Calculated properties

Ba2OSe (Pmn21, No. 31), O antisite on the Se site
functional: r2SCAN+rVV10 with HSE06 band edges
unpaired electron number in the q = +1 state: 1
unpaired electron number in the q = 0 state: 0.00

B6As (R-3m, No. 166), B vacancy, Wyckoff position 18h (0.1, 0.9, 0.38)
functional: r2SCAN with HSE06 band edges
remark: further charges may be stable
unpaired electron number in the q = +2 state: 1
unpaired electron number in the q = +1 state: 0.00
unpaired electron number in the q = 0 state: 1
unpaired electron number in the q = -1 state: 0.00
unpaired electron number in the q = -2 state: 1

InSiO3 (P-31m, No. 162), substitutional S impurity at the O site
functional: r2SCAN with HSE06 band edges
remark: further charges may be stable
unpaired electron number in the q = +2 state: 0.00
unpaired electron number in the q = +1 state: 1
unpaired electron number in the q = 0 state: 0.00
unpaired electron number in the q = -2 state: 0.00

HfMo2O8 (P-31c, No. 163), substitutional Nb impurity at the Mo site
functional: r2SCAN+rVV10 with HSE06 band edges
unpaired electron number in the q = +3 state: 0.00
unpaired electron number in the q = +2 state: 1
unpaired electron number in the q = +1 state: 0.00
unpaired electron number in the q = -1 state: 0.00

2H-MoTe2, Mo antisite on the Te site
functional: r2SCAN+rVV10 with HSE06 band edges
unpaired electron number in the q = +1 state: 1
unpaired electron number in the q = 0 state: 2
unpaired electron number in the q = -1 state: 1

Ba3CaSi2 (Ibam, No. 72), Si self-interstitial
functional: r2SCAN with HSE06 band edges
remark: further charges may be stable
unpaired electron number in the q = +1 state: 1
unpaired electron number in the q = -1 state: 1

cubic BAs, interstitial H atom
functional: r2SCAN with HSE06 band edges
unpaired electron number in the q = +1 state: 0.00
unpaired electron number in the q = 0 state: 1
unpaired electron number in the q = -1 state: 0.00

black ZnP2, substitutional C impurity at the P site, crystallographic site 4e, x/a = 0.08, y/b = 0.74, z/c = 0.89
functional: r2SCAN with HSE06 band edges
unpaired electron number in the q = 0 state: 1
unpaired electron number in the q = -1 state: 0.00